We ran DFT-PBEsol on Na3Tl2Br5(100) surface [C2/m] (6.3 Å thick) and found that its ionization energy is 6.10 eV.